DFT results

Within MACE-MPA-0 (machine-learned potential), Pt-site Ga (Ga_{Pt}) in lithium hexahydridoplatinate(IV) (Fm-3m) (1 out of 8) is found to have an energy of substitution of 3.78 eV.
A neutral Y vacancy (V_{Y}) in Y2ScGaN4 (C2/m) (32 atoms per supercell) was studied in DFT (PBEsol) (remark: doubtful), where its M_tot per cell equals 0.418 Bohr magnetons and its largest on-site spin moment equals 0.157 Bohr magnetons.
A neutral B vacancy (site 4 of 4) in GaB2P3 (Cm) (24-atom cell) was studied in hybrid DFT (HSE06) (remark: doubtful: the cell, or its vacuum, may be too small for this result), where its computed width of the largest electronic gap close to EF equals 1.339 eV and its computed ε(lowest unoccupied) − ε(highest occupied) equals 0.000 eV.
A nanosheet of niobium disulphide was studied in GFN1-xTB (tight binding), where its near-Fermi-level density of states (DOS, window half-width ≈ 0.4 eV) equals 0.903 states/eV per atom.